Compound  System  Method  Remark  log10 of the effective defect diffusivity in cm²/s at 100 °C, Fermi level at the conduction band minimum, including trapping at charge 0  log10 of the effective defect diffusivity in cm²/s at 200 °C, Fermi level at the conduction band minimum, including trapping at charge 0  log10 of the effective defect diffusivity in cm²/s at 300 °C, Fermi level at the conduction band minimum, including trapping at charge 0  log10 of the effective defect diffusivity in cm²/s at 400 °C, Fermi level at the conduction band minimum, including trapping at charge 0
V_O in low-density a-InGaZnO4 (5.53 g/cm³)  168-atom supercell, sample 1  DD-PBE0 + transition-state theory with r²SCAN prefactors  a learned potential made the glass; not checked against measurements  -30.8  -24.3  -20.1  -17.1